{"compound": "SnHgCa2", "space_group": "Fm-3m, no. 225", "method": "DFT-PBE", "formation energy from the elements [eV/atom]": -0.7}
{"compound": "CuTa(BO3)2", "space_group": "P-1", "method": "hybrid DFT (HSE06)", "formation energy from the elements [eV/atom]": -2.3}